{"formula": "TiZnB", "sg": "P-3m1", "xc": "MACE-MPA-0 (machine-learned potential)", "elastic tensor component C44 [GPa]": 34.20, "Hill-averaged Poisson ratio": 0.295, "polycrystalline longitudinal sound velocity [km s⁻¹]": 6.027, "vt (polycrystal) [km s⁻¹]": 3.251, "θD from the mean sound velocity [K]": 464.1}
{"formula": "barium metatantalate", "sg": "P-31m", "xc": "SevenNet-l3i5 (machine-learned potential)", "elastic tensor component C44 [GPa]": 32.90, "Hill-averaged Poisson ratio": 0.315, "polycrystalline longitudinal sound velocity [km s⁻¹]": 4.675, "vt (polycrystal) [km s⁻¹]": 2.430, "θD from the mean sound velocity [K]": 320.5}
{"formula": "TaRuP", "sg": "F-43m", "xc": "PBEsol", "elastic tensor component C44 [GPa]": 90.57, "Hill-averaged Poisson ratio": 0.355, "polycrystalline longitudinal sound velocity [km s⁻¹]": 5.466, "vt (polycrystal) [km s⁻¹]": 2.588, "θD from the mean sound velocity [K]": 342.6}
{"formula": "FeCr2SnO6", "sg": "R3", "xc": "MACE-MPA-0 (machine-learned potential)", "elastic tensor component C44 [GPa]": 75.07, "Hill-averaged Poisson ratio": 0.327, "polycrystalline longitudinal sound velocity [km s⁻¹]": 7.004, "vt (polycrystal) [km s⁻¹]": 3.553, "θD from the mean sound velocity [K]": 530.5}
{"formula": "Sc2TeS", "sg": "R-3m", "xc": "SevenNet-l3i5 (machine-learned potential)", "elastic tensor component C44 [GPa]": 42.03, "Hill-averaged Poisson ratio": 0.292, "polycrystalline longitudinal sound velocity [km s⁻¹]": 5.152, "vt (polycrystal) [km s⁻¹]": 2.792, "θD from the mean sound velocity [K]": 332.7}
{"formula": "Eu2Ag6AlGa3", "sg": "P-6m2", "xc": "PET-OMat-S (machine-learned potential)", "elastic tensor component C44 [GPa]": 27.47, "Hill-averaged Poisson ratio": 0.314, "polycrystalline longitudinal sound velocity [km s⁻¹]": 3.551, "vt (polycrystal) [km s⁻¹]": 1.849, "θD from the mean sound velocity [K]": 223.7}
{"formula": "VRhGe", "sg": "F-43m", "xc": "PBEsol", "elastic tensor component C44 [GPa]": 77.97, "Hill-averaged Poisson ratio": 0.351, "polycrystalline longitudinal sound velocity [km s⁻¹]": 5.822, "vt (polycrystal) [km s⁻¹]": 2.791, "θD from the mean sound velocity [K]": 373.5}
{"formula": "ScZrN", "sg": "P3m1", "xc": "PET-OMAD-S (machine-learned potential)", "elastic tensor component C44 [GPa]": 15.69, "Hill-averaged Poisson ratio": 0.339}
{"formula": "AuCu2SbS4", "sg": "I-42m", "xc": "HSEsol", "elastic tensor component C44 [GPa]": 7.10, "Hill-averaged Poisson ratio": 0.416, "polycrystalline longitudinal sound velocity [km s⁻¹]": 4.072, "vt (polycrystal) [km s⁻¹]": 1.546, "θD from the mean sound velocity [K]": 192.0}
{"formula": "NaTlAu2Te2", "sg": "P-3m1", "xc": "PET-OMAD-S (machine-learned potential)", "elastic tensor component C44 [GPa]": 9.60, "Hill-averaged Poisson ratio": 0.326, "polycrystalline longitudinal sound velocity [km s⁻¹]": 2.510, "vt (polycrystal) [km s⁻¹]": 1.274, "θD from the mean sound velocity [K]": 141.1}
{"formula": "Ti3Si4C7", "sg": "R3m", "xc": "SevenNet-0 (machine-learned potential)", "elastic tensor component C44 [GPa]": 24.45, "Hill-averaged Poisson ratio": 0.380, "polycrystalline longitudinal sound velocity [km s⁻¹]": 8.743, "vt (polycrystal) [km s⁻¹]": 3.851, "θD from the mean sound velocity [K]": 573.0}
{"formula": "Y4Ge2N", "sg": "I4/mmm", "xc": "PET-OMAD-S (machine-learned potential)", "elastic tensor component C44 [GPa]": 36.60, "Hill-averaged Poisson ratio": 0.252, "polycrystalline longitudinal sound velocity [km s⁻¹]": 5.241, "vt (polycrystal) [km s⁻¹]": 3.019, "θD from the mean sound velocity [K]": 355.4}